{"formula": "ordered In0.5Ga0.5Se", "sg": "#25", "xc": "LDA", "remark": "doubtful: it includes the strain energy of another functional's geometry", "E_form [eV atom⁻¹]": -0.5}
{"formula": "KGeO6I", "sg": "#149", "xc": "GGA-PBEsol", "E_form [eV atom⁻¹]": -1.2}